transition-state theory on HSE06-D3(BJ)//r2SCAN+rVV10 run on hydroxylated m-ZrO2(-111) with 4.5 bridging OH/nm², reaction O-H* + MoO2Cl2 → O-MoO2Cl* + HCl at a full inhibitor layer of (dimethylamino)trimethylsilane (bound by SiMe3(NMe2) + H* → SiC3H9* + C2H7N; 3.0 per nm²), 1.33 nm² surface unit cell, gas-phase pressure of 10 Pa (remark: not checked against measurements; from a constrained structure, not a true saddle; the top may be a constrained point on the way into the layer; with estimated vibrations) finished: log10 of the rate constant from the adsorbed state in s⁻¹ at 400 °C = 3.4
transition-state theory on rev-vdW-DF2//r2SCAN+rVV10 run on clean (110) facet of Mo, reaction Ru(tmm)(CO)3 → C7H5O3Ru* + H* (by C-H scission; Ru(tmm)(CO)3 = tricarbonyl(trimethylenemethane)ruthenium) at a full inhibitor layer of ethanol (bound by EtOH → C2H5O* + ½ H2; 5.9 per nm²), less one molecule per cell,, 1.54 nm² surface unit cell, gas-phase pressure of 10 Pa (remark: not checked against measurements; a lower path may exist; from a constrained structure, not a true saddle; the inhibitors move aside, over an unknown barrier; the reference layer relaxed to a lower form; the top may be a constrained point on the way into the layer; with estimated vibrations) finished: log10 of the rate constant from the adsorbed state in s⁻¹ at 250 °C = 3.7